First-principles data

monoclinic hafnia (space group P2_1/c, monoclinic), Ta interstitial (Ta_i), charge +2, spin 1/2, about C1 symmetry, nucleus: Ta with 7 O at 2.07 to 2.39 Å and 2 Hf at 2.54 to 2.76 Å, part of the defect and with the most spin by DD-PBE0 on HSE06 geometries -> site spin magnetisation (Voronoi-cell integration) 0.491 electrons
gas-phase reaction Sn(CF3)Cl3 → Sn(CF3)Cl2 + Cl by CCSD(T)//PBE0-D3(BJ) -> BDE at 298 K 353.0 kJ mol⁻¹
Si substituting for Mo at the metastable form of the coincidence interface of tetragonal MoSi2(110) with O-terminated α-quartz SiO2(0001), SiO2 strained 4.4% and 4% to fit a 9:7 surface-cell match at 19°, antisite density one per 1.59 nm² by RPBE (remark: not checked against measurements; an idealized interface, with no sites tried inside the SiO2; the partner has distorted; the clean interface may be only metastable) -> lowest segregation energy, referenced to a substitutional site in bulk MoSi2 (negative values favour segregation) -6.47 eV
β-Si3N4(0001) with 6.0 OH and 6.0 NH per nm², reaction C3H9Si* + H2 → C3H10Si + H* at a full inhibitor layer of (dimethylamino)trimethylsilane (bound by SiMe3(NMe2) + H* → SiC3H9* + C2H7N; 2.0 per nm²), 1.50 nm² cell by optB88-vdW//r2SCAN+rVV10 (remark: r2SCAN+rVV10 missed its lab check on layers' densities and losses; the slab has a lower form) -> activation energy from the adsorbed state 2.64 eV, apparent barrier (transition state vs. separated reactants) 2.59 eV, energy of the adsorbed products relative to the separated reactants 1.02 eV, reaction energy to the fully separated products, referenced to the separated reactants 1.60 eV, E_des of the gaseous product 0.58 eV
the reaction Ti(N(CH3)2)2* + H* → Ti(N(CH3)2)* + HN(CH3)2* on Si/Ti-terminated Ti5Si3(0001) by rev-vdW-DF2 (remark: this method puts whole depositions too far uphill; the program warned about an electronic state) -> ΔE_r (each adsorbed species calculated separately) 1.58 eV
O vacancy in amorphous In–Zn–O with a cation ratio In:Zn of 1:3, model 1 (153 atoms/cell), Fermi level at E_C, reservoir ½O2 by HSE06 (relaxed in HSE06) (remark: a learned potential made the glass; not checked against measurements) -> lowest defect formation energy over all sites, charge state +2 2.10 eV, lowest defect formation energy over all sites, charge state 0 2.48 eV
gas-phase dissociative ionization e⁻ + SnMe(OMe) → SnMe⁺ + OCH3 + 2 e⁻ by r2SCAN-D4//ωB97X-D3(BJ) (remark: not checked against measurements) -> thermochemical reaction threshold ΔE(0 K) 10.10 eV
hexagonal silicon carbide (space group P6_3mc, hexagonal), glide on (0001) with slip vector 1/3[2-1-10], n-type 4H, shuffle set, electron carrier density 10×10²⁰ e⁻/cm³ by LDA on r2SCAN geometries (remark: not checked against measurements) -> unstable stacking-fault energy, relaxed only along the normal 3642 mJ/m²
Mo thermal ALD on Mo(110) with MoO2F2 as the precursor and CH3OH as the co-reactant, doses: 10 Pa for 2 s then 100 Pa for 10 s, with 5 s purges by a mean-field microkinetic model on rev-vdW-DF2 (worse than guessing on published processes) (remark: this model missed its lab check; saturation is unsure, as dense layers rebuild the surface; no growth of Mo, with solid MoO2 favoured; that may be false, as this functional puts deposition too far uphill) -> net GPC (Mo, 300 °C) 0.00 atoms/nm², net GPC (Mo, 400 °C) 0.00 atoms/nm²
Al–I bond scission in Al(Me-amd)I2* yielding Al(Me-amd)I* + I* on the Al/Sc termination of Al3Sc(111), Me-amd: N,N'-dimethylacetamidinate by optB88-vdW//rev-vdW-DF2 (remark: the same calculation in rev-vdW-DF2 missed its lab check) -> apparent activation barrier, referenced to the gas-phase reactant -2.06 eV
sinoite (disilicon dinitride oxide), Cl interstitial (Cl_i), Δμ_i = 0 for all elements, relative to the elemental phases by r2SCAN with HSE06 band edges (remark: a lower state may be missing; not checked against measurements) -> formation energy (E_F = E_g/2) 1.39 eV, stable charge state q at midgap E_F -1 e
the gas-phase insertion VOCl3 + SiH2 → VO(SiH2Cl)Cl2 by CCSD(T)//ωB97X-D3(BJ) (remark: the same calculation in ωB97M-V missed its lab check on activation energies; its basis overbinds saddles with such heavy atoms, so the barrier is probably too low) -> activation enthalpy ΔH‡ at 298 K for the singlet pathway from isolated reactants -20.5 kJ mol⁻¹